{"formula": "amorphous InGaZnO4 of low density (5.53 g/cm³)", "case": "In atom (bonded to 5 O; 2.52 Å from the defect) at interstitial H (charge -1; as a hydroxyl; nearest metals In at 2.5 Å, In at 2.7 Å, Ga at 2.9 Å, In at 3.0 Å and Ga at 3.0 Å)", "xc": "HSE06 on r²SCAN geometries", "remark": "such values missed their lab check, which had only other elements; a learned potential made the glass; it may ionize in a larger cell; metals trap two of the electrons, and in HSE06 such forms are almost never as stable as charge +1; the sign means little, as η is near 1", "¹¹⁵In quadrupolar coupling constant C_Q [MHz]": -228}